{"formula": "potassium iron telluride K₄FeTe₃", "sg": "P2₁/m, monoclinic", "xc": "r2SCAN+rVV10", "theoretical density [g/cm³]": 3.11, "decomposition energy (negative if stable) [meV/atom]": 41, "E_coh [eV atom⁻¹]": 2.96}
{"formula": "strontium cobalt niobium nitride Sr₃CoNbN₄", "sg": "Pnna, orthorhombic", "xc": "r2SCAN", "formation enthalpy [eV atom⁻¹]": -0.93}
{"formula": "Co-Sn compound Co₄Sn₅", "sg": "P2/m, monoclinic", "xc": "r2SCAN", "atomic volume [A^3/atom]": 24.1}
{"formula": "PtIrBr7", "sg": "R-3", "xc": "r2SCAN+rVV10", "calculated bandgap energy [eV]": 0.97}
{"formula": "vanadium oxide V₄O₅", "sg": "I4/m, tetragonal", "xc": "r2SCAN", "theoretical density [g/cm³]": 5.23}
{"formula": "silver indium hafnium oxide Ag₃InHfO₅", "sg": "P31m, trigonal", "xc": "r2SCAN", "formation enthalpy [eV atom⁻¹]": -1.66}
{"formula": "strontium chromium silicide SrCr₃Si", "sg": "Pmmn, orthorhombic", "xc": "r2SCAN", "formation enthalpy [eV atom⁻¹]": -0.18}
{"formula": "titanium nickel arsenide TiNiAs₂", "sg": "P-3m1, trigonal", "xc": "r2SCAN+rVV10", "calculated bandgap energy [eV]": 0.00}
{"formula": "AuBe", "sg": "P213", "case": "(201) surface", "xc": "r2SCAN", "E_vac − EF [eV]": 5.06}
{"formula": "titanium sulfide Ti₆S", "sg": "Cmcm, orthorhombic", "xc": "r2SCAN", "atomic volume [A^3/atom]": 16.5}
{"formula": "tantalum silicide Ta₄Si", "sg": "Ccce, orthorhombic", "xc": "r2SCAN", "theoretical density [g/cm³]": 14.55, "decomposition energy (negative if stable) [meV/atom]": 102, "E_coh [eV atom⁻¹]": 7.58, "N(EF) [per eV per atom]": 0.60}
{"formula": "tungsten manganese silicide W₄MnSi₂", "sg": "C2, monoclinic", "xc": "r2SCAN", "theoretical density [g/cm³]": 14.29, "decomposition energy (negative if stable) [meV/atom]": 55, "E_coh [eV atom⁻¹]": 6.47, "N(EF) [per eV per atom]": 0.48}